wurtzite AlN, Zr<sub>Al</sub>–Zr<sub>Al</sub> pair, charge +1, spin 1/2, about Cs symmetry, nucleus: Al with 4 N at 1.88 to 1.89 Å, 5.33 Å from the atom with the most spin by HSE06 hybrid DFT (remark: the isotropic part lacks core polarization) → isotropic ²⁷Al HFCC 11.5 MHz, b(²⁷Al) = (A<sub>∥</sub> − A<sub>iso</sub>)/2 0.60 MHz